Calculated properties

crystal & case & functional & remark & apsis of the collision at 300 eV [Å] & apsis of the collision at 1000 eV [Å] & apsis of the collision at 3000 eV [Å] \\
\hline
neutral Ba atom interacting with a neutral Bi atom in vacuum & lowest state found, impact parameter b = 0, vs. E$_{cm}$ & scalar-relativistic ωB97M-V & not checked against measurements & 1.071 & 0.798 & 0.584 \\